When O interstitial at the asymmetric 86° (8 -9 1 5)/(4 -3 -1 -15) grain boundary in hcp Ru (site 11 of 143, sorted from most to least stable with an ML potential, 0.97 solute atoms nm⁻²) is calculated with DFT-PBEsol (remark: not checked against measurements), the energy change on moving the solute from its most stable site in bulk Ru to this site (negative if bound) is -1.93 eV.